DFT results

formula & symmetry & case & method & remark & result \\
\hline
cubic Mo3Al & Pm-3n & vacancy-mediated Ge diffusion, Ge_Mo + V_Mo start, lowest-energy pair with Ge on the Al site, rich limits from the elemental phases or spontaneous vacancy formation, competing phases ignored & RPBE on r2SCAN geometries & the same calculation in r2SCAN missed its lab check; an upper bound; diffusion in real samples may be far faster & activation energy of diffusion with equilibrium vacancies (Mo-rich) 4.66 eV; activation energy of diffusion with equilibrium vacancies (Al-rich) 4.35 eV \\
ScCl2(H2O)–OSc(OH)2(H2O) in aqueous solution & - & bond at the dash intact, prior to any attack & B3LYP-D4/C-PCM & - & Sc-O distance (bond to the leaving group) 2.020 Å \\
m-HfO2 & - & Rh substitutional on Hf (Rh(Hf)), charge +2, spin 3/2, about C1 symmetry, nucleus: Hf with 7 O at 2.02 to 2.27 Å, 3.88 Å from the atom with the most spin & r2SCAN on HSE06 geometries & a lower, rearranged state exists & net spin on the atom (in its Voronoi cell) -0.009 electrons \\
bixbyite In2O3 & Ia-3 & defect pair of a Mg substitutional on In and an O vacancy defect (Mg(In)–Vac(O)), on In bonded to 6 O at 2.19 Å on average, magnetization 1 μB per cell at charge +2 and 0 μB per cell at charge +1, not the lowest-energy form at charge +1 & r2SCAN & one charge would lose its carrier to a band; depends on the cell's size; the host also self-traps holes; such energies were too low in their lab check & vertical photoionization energy (hole release from charge +2) 0.08 eV \\
atomic N on PF3-precovered Mo(110) (3.6 PF3/nm²) & - & slab cell with a surface area of 1.12 nm² & rev-vdW-DF2 & this method missed its lab check on clean surfaces & formation energy (against NH3(g) and H2(g)) -0.94 eV; change in adsorption energy from the clean surface (positive if weaker) 0.00 eV \\
NH2 on amorphous Si3N4 with fluorine at 4.3 per nm² and NH at 4.3 per nm² & - & molecular adsorbate, areal density 0.86 nm⁻² & r2SCAN+rVV10 & not checked against measurements; one small patch, and a learned potential made the glass; the surface is metastable, as it has a lower form; a bond of the surface opens & adsorption energy (negative if bound) -1.77 eV \\
protolytic cleavage of a ligand from AlH(CH3)2 by (CH3)3CNH2 yielding Al((CH3)3CNH)(CH3)2 and H2 in the gas phase & - & - & r2SCAN-D4//ωB97X-D3(BJ) & the same calculation in ωB97M-V missed its lab check on activation energies & activation enthalpy at 298 K (from separated reactants, singlet path) -21.1 kJ/mol \\
GaN & - & defect pair of a Mn substitutional on Ga and a N vacancy defect (Mn(Ga)–Vac(N)), total magnetization (μB): 3 for q = +2, 4 for q = +1 & HSE06 & such values missed their lab check & emission width at 0 K (electron capture at charge +2) 0.45 eV \\
amorphous In-Zn oxide (In:Zn = 1:2) & - & O atom (bonded to 1 In and 3 Zn; 3.85 Å from the defect) at interstitial H (charge +1; as a hydroxyl; nearest metals Zn at 2.4 Å, Zn at 2.5 Å, In at 2.7 Å, In at 2.7 Å and Zn at 3.0 Å) & r2SCAN & such values missed their lab check; a learned potential made the glass & quadrupole coupling C_Q of ¹⁷O 2.70 MHz; field-gradient asymmetry η 0.69 \\
amorphous indium gallium zinc oxide with an atomic ratio of In:Ga:Zn = 1:4:1 & - & O atom (bonded to 1 In, 1 Ga and 1 Zn; 2.63 Å from the defect) at interstitial H (charge -1; as H on metal; nearest metals In at 1.9 Å, Ga at 1.9 Å, Zn at 2.6 Å, Ga at 2.8 Å and Zn at 3.1 Å) & r2SCAN & such values missed their lab check; a learned potential made the glass; usually not the lowest form at this charge; includes a lasting rearrangement of the glass & quadrupole coupling C_Q of ¹⁷O 3.54 MHz; field-gradient asymmetry η 0.59 \\
hydrolysis of the Zn–Se bond in the ZnSe cluster model Zn(OH)(H2O)2-SeH by H2O in aqueous solution & - & neat H₂O, hydrolytic route, 3 added explicit H₂O & ωB97M-V/SMD//B3LYP-D4 & this method missed its lab check; the metal has fewer neighbors than in many solids, so may react far more easily than its film; the metal may hold too few waters; ωB97M-V's barriers on metals are below measured ones & gas-phase electronic part of the Gibbs energy barrier at 25 °C 95.8 kJ/mol; continuum solvation part of the Gibbs energy barrier at 25 °C -43.2 kJ/mol; zero-point part of the Gibbs energy barrier at 25 °C -3.2 kJ/mol; thermal enthalpy part of the Gibbs energy barrier at 25 °C -1.4 kJ/mol; entropic (-TΔS) part of the Gibbs energy barrier at 25 °C 2.5 kJ/mol \\
fluorinated β-Ga2O3 (010) surface with an F coverage of 11.6 nm⁻² & - & ligand transfer F* + Al(CH3)3 → CH3* + AlF(CH3)2, which hands CH3 to a top Ga atom (originally bonded to 3 F and 2 O), 1.37 nm² slab cell & ωB97M-V//r2SCAN+rVV10 & r2SCAN+rVV10 missed its lab check on barriers; a bond has opened before the start, over an unknown barrier; the saddle may be that of another motion; the surface is metastable, as it has a lower form & transition-state energy (relative to the separated reactants) -2.14 eV; reverse barrier (from the adsorbed products) 0.71 eV \\